First-principles data

1. C2CoNd (110) surface (space group Cc), outermost layer Nd, subsurface C: r2SCAN work function Φ 2.3 eV
2. C15b MgNi4Y (311) surface, outermost layer Mg, subsurface 3 Ni: r2SCAN work function Φ 3.8 eV
3. LaOs4B4 (space group P42/n), (110) surface, ending in half a plane of La over B: r2SCAN work function Φ 3.0 eV
4. CoNi3 (space group Pmmm), (010) surface, ending in CoNi over 2 Ni: r2SCAN work function Φ 4.8 eV
5. CoZr2S4 (space group Cm), (100) surface, ending in 4 S over 4 Zr, 4 S and Co: r2SCAN work function Φ 5.4 eV
6. Ga4LaPt3 (102) surface (space group P4/mmm), outermost layer Ga, subsurface PtGa: r2SCAN work function Φ 4.0 eV
7. C15 Co2Y (100) surface, outermost layer Y, subsurface 2 Co: r2SCAN work function Φ 2.7 eV
8. B2FeW2 (100) surface (space group P4/mbm), outermost layer a half layer of Fe, subsurface B: r2SCAN work function Φ 4.4 eV
9. FeLaSi2 (010) surface (space group Cmcm), outermost layer a half layer of La, subsurface Si: r2SCAN work function Φ 2.1 eV
10. Al4Ge2La2Rh (101) surface (space group I4/mmm), outermost layer Al, subsurface Ge: r2SCAN work function Φ 3.6 eV
11. 2H-silver nickel oxide (10-10) surface (space group P6_3/mmc), outermost layer AgO2, subsurface 2 Ni: r2SCAN work function Φ 5.4 eV
12. Ba3Mn2IrO9 (space group R-3m), (10-14) surface, ending in Mn2O2 over 2 O: r2SCAN work function Φ 4.4 eV
13. thiospinel Cr4CuFeS8 (311) surface, outermost layer S (out of 3 S), subsurface Cr, 3 S, S and Cu: r2SCAN work function Φ 5.6 eV
14. filled skutterudite EuFe4P12 (100) surface, outermost layer EuP4, subsurface 4 P: r2SCAN work function Φ 4.3 eV
15. Ca2Ir3Mn (10-11) surface (space group R-3m), outermost layer a half layer of Ir, subsurface Ca: r2SCAN work function Φ 2.7 eV
16. CNY4 (110) surface (space group Imma), outermost layer CNY4, subsurface CNY4: r2SCAN work function Φ 2.6 eV
17. Al3Fe2 (103) surface (space group I4/mmm), outermost layer a half layer of Al, subsurface Fe: r2SCAN work function Φ 4.3 eV
18. YAuSi (space group P63/mmc), (10-10) surface, ending in Au (out of AuSi) over Si (out of AuSi) and 2 Y: r2SCAN work function Φ 4.1 eV
19. C14 Fe2Hf (10-11) surface (space group P6_3/mmc), outermost layer a half layer of Fe, subsurface 2 Fe: r2SCAN work function Φ 3.9 eV
20. B2Pt3 (10-11) surface (space group R-3c), outermost layer Pt, subsurface B: r2SCAN work function Φ 5.4 eV
21. Sc5Ir4Ag (space group P4/mmm), (100) surface, ending in 4 Ir (out of Ir4Ag) over 5 Sc: r2SCAN work function Φ 4.1 eV
22. AlFe3Sc2 (10-11) surface (space group P6_3/mmc), outermost layer ScFe, subsurface Sc: r2SCAN work function Φ 3.1 eV
23. BiRu2O7 (space group I212121), (011) surface, ending in half a plane of O over O: r2SCAN work function Φ 6.2 eV
24. Ga4Pt2ScY (100) surface (space group Amm2), outermost layer Ga, subsurface YPt: r2SCAN work function Φ 4.2 eV